Simulation summary

r²SCAN+rVV10 predicts that Ge-site Ba (Ba_Ge) in α-germanium selenide (space group Pnma, No. 62) has a QTAIM charge of the Ba atom with the defect in the 0 charge state of 1.37 e.